Calculated properties

At the DFT-r2SCAN level, a (10-10) slab of hexagonal ZrNiAl (space group P-62m, No. 189) (Zr termination above Ni) shows a Δz of surface Zr (positive away from the slab center) of -0.14 Å.
According to r2SCAN+rVV10, a (100) slab of orthorhombic Ba3InP3 (space group Pnma, No. 62) (P termination above Ba, from the bulk band edges) has an E_vac − E_CBM of 2.03 eV.
At the DFT-HSE06 level, monoclinic GaAl2Te3 (space group C2/m, No. 12) shows a theoretical bandgap in the monolayer limit of 2.26 eV.
According to DFT-r2SCAN, a (010) slab of MAB phase Mn2AlB2 (a half-occupied layer of Al termination above Mn) has an electron work function of 3.99 eV.
According to r2SCAN with HSE06 band edges, Ga incorporated on the Ti sublattice in brookite TiO2 (space group Pbca, No. 61) has a number of unpaired spins in charge state +2 of 1, a number of unpaired spins in charge state +1 of 0.00 and a number of unpaired spins in charge state -1 of 0.00.
According to DFT-HSE06, a vacant Ti site in triclinic Hf3TiO8 (space group P-1, No. 2) (remark: further charges may be stable) has a charge-state transition level (+/0) referenced to the VBM of 0.62 eV, a charge-state transition level (+/0) under the CBM of 4.04 eV, a charge-state transition level (0/4−) referenced to the VBM of 2.07 eV and a charge-state transition level (0/4−) under the CBM of 2.60 eV.
At the r2SCAN+rVV10 level, a (001) slab of monoclinic C14H10Li2O6 (space group P21/c, No. 14) (H termination above H, H and O) shows a mean in-plane tensile surface stress of 0.1 N/m.
At the r2SCAN with HSE06 band edges level, a vacant Fr site in monoclinic Fr2ZrW3O12 (space group C2, No. 5) (in the growth that favours it most) shows an E_f(q = +2, EF = E_VBM) of 0.02 eV and an E_f(q = -1, EF = E_VBM) of 3.09 eV.
According to r2SCAN with HSE06 band edges, Al incorporated on the Be sublattice in orthorhombic HgBeS2 (space group Pna21, No. 33) (in the growth that favours it most) has an E_f(q = +1, EF = E_VBM) of -1.43 eV, an E_f(q = 0, EF = E_VBM) of 1.12 eV and an E_f(q = -1, EF = E_VBM) of 3.96 eV.
At the DFT-HSE06 level, a vacant La site in tetragonal La2O2Te (space group I4/mmm, No. 139) shows a charge-state transition level (0/−) referenced to the VBM of 0.02 eV, a charge-state transition level (0/−) under the CBM of 2.76 eV, a charge-state transition level (−/2−) referenced to the VBM of 0.07 eV, a charge-state transition level (−/2−) under the CBM of 2.71 eV, a charge-state transition level (2−/3−) referenced to the VBM of 0.15 eV and a charge-state transition level (2−/3−) under the CBM of 2.63 eV.
At the r2SCAN+rVV10 with HSE06 band edges level, Ho incorporated on the Pa sublattice in cubic RbPaS3 (space group Pm-3m, No. 221) (in the growth that favours it most) shows a defect formation energy at mid-gap of 0.19 eV.
At the DFT-r2SCAN level, a neutral Hf vacancy in Hf2Zn (space group I4/mmm) (Hf-rich) (remark: ends as Zn on Hf's site beside a vacancy of Zn) shows an unrelaxed formation energy E_f of 3.11 eV.
At the r2SCAN with HSE06 band edges level, interstitial H in chalcopyrite CuAlS2 (space group I-42d) (in the growth that favours it most) (remark: further charges may be stable) shows an E_f(q = +1, EF = E_VBM) of 0.83 eV, an E_f(q = 0, EF = E_VBM) of 2.20 eV and an E_f(q = -1, EF = E_VBM) of 3.44 eV.
At the DFT-r2SCAN level, the (001) surface of SrCaCuSi3 (space group Fmmm) (ending in 2 Ca over CuSi) shows an electron work function of 2.86 eV.
According to DFT-r2SCAN, a (010) slab of orthorhombic Ba4Ru3O10 (space group Cmce, No. 64) (O termination above Ba and RuO, from the bulk band edges) has an E_vac − E_CBM of 1.99 eV.
According to r2SCAN+rVV10, monoclinic Ba4PN (space group P2/m, No. 10) has a cell volume per atom of 42.0 Å3/atom.
According to r2SCAN with HSE06 band edges, C incorporated on the O sublattice in monoclinic Y(SeO3)F (space group P21/m, No. 11) (site 2e at 0.08 0.25 0.48) (remark: further charges may be stable) has a number of unpaired spins in charge state +1 of 1, a number of unpaired spins in charge state 0 of 0.00 and a number of unpaired spins in charge state -2 of 0.00.
According to DFT-r2SCAN, a (010) slab of triclinic Ag2PdIrF8 (space group P-1, No. 2) (Ag termination above F, from the bulk band edges) has an ionization potential (IP) of 6.48 eV.
According to DFT-r2SCAN, a (010) slab of monoclinic K3Ta2AsS11 (space group Cc, No. 9) (S termination above 2 K, from the bulk band edges) has an E_vac − E_CBM of 2.91 eV.
At the r2SCAN with HSE06 band edges level, N incorporated on the O sublattice in scheelite-type BaWO4 (space group I41/a, No. 88) shows a number of unpaired spins in charge state +3 of 0.00, a number of unpaired spins in charge state +2 of 1, a number of unpaired spins in charge state +1 of 0.00, a number of unpaired spins in charge state 0 of 1 and a number of unpaired spins in charge state -1 of 0.00.
According to r2SCAN with HSE06 band edges, an O self-interstitial in rhombohedral MgCdO2 (space group R3m, No. 160) (in the growth that favours it most) (remark: further charges may be stable) has a defect formation energy at mid-gap of 2.04 eV.
According to r2SCAN with HSE06 band edges, Cr on Sn's site in LiNbO3-type ZnSnO3 (space group R3c) has a charge-state transition level (2+/+) referenced to the VBM of 1.25 eV, a charge-state transition level (2+/+) under the CBM of 1.90 eV, a charge-state transition level (+/0) referenced to the VBM of 1.46 eV, a charge-state transition level (+/0) under the CBM of 1.68 eV, a charge-state transition level (0/−) referenced to the VBM of 2.10 eV and a charge-state transition level (0/−) under the CBM of 1.04 eV.
At the r2SCAN with HSE06 band edges level, a vacant Na site in hexagonal NaPO3NH3 (space group P63, No. 173) (in equilibrium with the phases into which the crystal would decompose) (remark: further charges may be stable) shows a defect formation energy at mid-gap of 0.87 eV.
At the DFT-r2SCAN level, silicon dissolved at low concentration in hexagonal ThRhGa (space group P-62m, No. 189) (remark: it replaces Ga) shows a dissolution enthalpy under solute-saturated conditions of 0.17 eV and a volume change of the host lattice of -2.3 Å³ per solute atom.
At the DFT-r2SCAN level, a vacant S site adjacent to W incorporated on the Mo sublattice in 2H-MoS2 (space group P63/mmc, No. 194) shows a charge-state transition level (0/−) referenced to the VBM of 0.65 eV.
According to DFT-HSE06, a vacant Ga site adjacent to S incorporated on the N sublattice in wurtzite GaN (remark: S_N–v_Ga can rearrange into a lower defect) has a pair binding energy (p-type limit, EF = Ev, positive = bound) of 1.27 eV, a pair binding energy (EF = Ev + Eg/2, positive = bound) of 2.38 eV, a pair binding energy (n-type limit, EF = Ec, positive = bound) of 2.94 eV and a pair binding energy (neutral pair from neutral constituents, positive = bound) of 4.06 eV.
At the DFT-HSE06 level, a vacant Ge site adjacent to Sb incorporated on the Ge sublattice in rutile GeO2 (remark: v_Ge can rearrange into a lower defect) shows a pair binding energy (EF = Ev + Eg/2, positive = bound) of 1.72 eV.
According to DFT-HSE06, N on O's site in Ba3Ti2O7 (space group Fmm2) (site 16e at 0.24 0.09 0.27) has a charge-state transition level (0/−) referenced to the VBM of 1.69 eV and a charge-state transition level (0/−) under the CBM of 2.18 eV.
At the DFT-r2SCAN level, B on Si's site next to a vacancy of O in HfSiO4 (space group I41/amd) shows a pair binding energy (B_Si^× + Va_O^•• ⇌ (B_Si–Va_O)^••, positive = bound) of 2.13 eV, a pair binding energy (B_Si′ + Va_O^•• ⇌ (B_Si–Va_O)^•, positive = bound) of 3.02 eV, a pair binding energy (B_Si′ + Va_O^• ⇌ (B_Si–Va_O)^×, positive = bound) of 1.69 eV and a pair binding energy (B_Si′ + Va_O^× ⇌ (B_Si–Va_O)′, positive = bound) of -0.76 eV.
At the DFT-r2SCAN level, a (101) slab of tetragonal SnGe2Si (space group I-42d, No. 122) (Ge termination above Sn and, on the other side, Sn termination above Ge) shows a mean E_surf of 1.08 J/m², a lowest empty surface level below the bottom of the conduction band of 0.51 eV and an azimuthally averaged mean surface stress (tensile > 0) of 2.4 N/m.
According to DFT-r2SCAN, tetragonal NiPt4 (space group I4/m, No. 87) has a Fermi-level DOS including spin-orbit effects of 1.38 per eV per atom and a cohesive energy Ec including the spin-orbit interaction of 5.07 eV/atom.
According to DFT-HSE06, a (100) slab of orthorhombic Mg4Se3S (space group Pmn21, No. 31) (Mg2SeS termination above Mg2Se2, from the bulk band edges) has an E_vac − E_CBM of 2.98 eV.